1. Ag7Al (P4/mmm), Ni substituting for Al, 1 in 4: HISS density of electronic states g(E) within roughly 0.4 eV on either side of the Fermi level 0.258 states/eV per atom
2. HfTaS2Se2 (P3m1), Te substituting for S (next to 3 Hf), 1 in 8: rVV10 density of electronic states g(E) within roughly 0.4 eV on either side of the Fermi level 0.382 states/eV per atom
3. TaTi<sub>5</sub>C<sub>4</sub>Si<sub>2</sub> (P-3m1, no. 164), point defect W<sub>Ti</sub> (site 1 of 3), site fraction 1/20: r2SCAN+SOC (remark: doubtful: it includes the strain energy of another functional's geometry) substitutional energy 1.44 eV
4. Sc<sub>5</sub>GaN<sub>6</sub> (P4/mmm, no. 123): r2SCAN ΔE<sub>f</sub> -1.85 eV/atom
5. ScNbO<sub>4</sub> (C2/m, no. 12), point defect Fe<sub>Sc</sub>, site fraction 1/6: LDA+U total spin moment m<sub>s</sub> of the cell 5 μ_B, maximum site-projected spin moment 4.127 μ_B
6. TiMnAl2 (P4/mmm): PBEsol lattice parameter along the a axis 2.772 Å, lattice parameter c 7.403 Å
7. VMn<sub>5</sub>Ga<sub>4</sub>(101) slab (P4/mmm, no. 123), 11.1-Å-thick slab: PBEsol (remark: doubtful) total magnetic moment per atom 1.01 μ_B/atom
8. RbAlPH(11-20) slab (P6<sub>3</sub>mc, no. 186), 7.9-Å-thick slab: WC (remark: doubtful: it includes the strain energy of another functional's geometry) surface energy per unit area 0.57 J/m^2
9. Cd<sub>3</sub>Zn<sub>3</sub>STe<sub>5</sub> (P1, no. 1), point defect V<sub>Te</sub><sup>0</sup> (site 5 of 5), relative to the pure elements, supercell of 24 atoms: r2SCAN energy of formation 2.77 eV
10. ordered PbSe<sub>0.75</sub>Te<sub>0.25</sub>(110) slab (P4/mmm, no. 123), 9.3-Å-thick slab: HSE06 surface energy per unit area 0.23 J/m^2
11. CaYPt<sub>2</sub>(110) slab (Fm-3m, no. 225), 12.1-Å-thick slab: HSEsol work function Φ 3.08 eV
12. Zn<sub>4</sub>SeTe<sub>2</sub>S (Cm, no. 8): Stillinger-Weber (force field) bulk modulus B<sub>0</sub> 83 GPa
13. BaGa<sub>2</sub>Te<sub>4</sub> (Cccm, no. 66): MACE-MPA-0 (machine-learned potential) isotropic shear modulus μ (Hill approximation) 12.85 GPa, Hill-averaged Young's modulus 31.52 GPa, frequency of the highest optical mode at Γ in the computed cell 213.4 cm⁻¹, Hill-averaged Poisson ratio 0.227, speed of sound (longitudinal, polycrystalline) 2.682 km/s, aggregate shear-wave velocity V<sub>S</sub> 1.595 km/s
14. Ti3Pd (Pm-3n), Cd substituting for Pd, 1 in 8: HSE06 density of electronic states g(E) within roughly 0.4 eV on either side of the Fermi level 0.829 states/eV per atom
15. FeCo5 (Cmmm): HISS total magnetic moment per atom 2.02 μ_B/atom
16. V<sub>3</sub>CoNi<sub>2</sub>Si<sub>3</sub> (P3m1, no. 156), point defect v<sub>Si</sub><sup>0</sup> (site 2 of 3), relative to the pure elements, supercell of 36 atoms: PBEsol energy of formation 3.01 eV